| Formula | Space group | System | Method | Remark | Result |
|---|---|---|---|---|---|
| Sr3SiSe | Imma | - | vdW-DF-C09 | doubtful: the gap is so narrow that the bands may be inverted | hole effective mass (harmonic mean over directions) 0.969 m₀ |
| Ag5Al4 | No. 2 | - | PBEsol | - | volume per atom 16 Å³ per atom |
| Zr2Ir2Al3Ga | No. 8 | +3% biaxial strain parallel to (010), zero out-of-plane strain | r2SCAN | - | density of states N(E) averaged over approximately E_F ± 0.2 eV 0.418 states/eV per atom; elastic strain energy 28.51 meV per atom; half-trace of the in-plane stress tensor (compression negative) 8.434 GPa |
| Mg6STeSe4 | No. 12 | - | HSE12s | - | calculated E_gap 2.2 eV |
| Mg4Pd2GaAl | No. 187 | - | LDA | doubtful: the k-mesh, or the interpolation on it, may be too coarse | density of states N(E) averaged over approximately E_F ± 0.4 eV 0.293 states/eV per atom |
| CaLa2Zn6 | No. 191 | -0.75% [0001] uniaxial strain | PBEsol | - | volume per atom 21 Å³ per atom |
| C16H6S6 | No. 15 | under 1.5 GPa pressure | r2SCAN+D3(BJ) | - | maximum distance from S to its first-shell neighbors 1.744 Å; (V − V_0)/V_0 -7.894 % |
| LiNbO3-type ZnGeO3 | - | - | PBEsol | - | formation energy from the elements -1.6 eV atom⁻¹ |